r2SCAN+rVV10 gives a-SiO2–K2O–B2O3–Na2O (66.7 mol% SiO2, 20 mol% K2O, 8.7 mol% B2O3, 4.7 mol% Na2O) (remark: a learned potential made the glass; the cells have voids) a harmonic heat capacity (500 K) of 0.950 J/(g K) and a harmonic heat capacity (600 K) of 1.00 J/(g K).
r2SCAN predicts that amorphous Fe81Si5B14 alloy (at.%) (remark: a learned potential made the glass) has a harmonic heat capacity (100 K) of 0.236 J/(g K), a harmonic heat capacity (150 K) of 0.335 J/(g K), a harmonic heat capacity (200 K) of 0.393 J/(g K), a harmonic heat capacity (250 K) of 0.428 J/(g K), a harmonic heat capacity (300 K) of 0.451 J/(g K) and a harmonic heat capacity (400 K) of 0.477 J/(g K).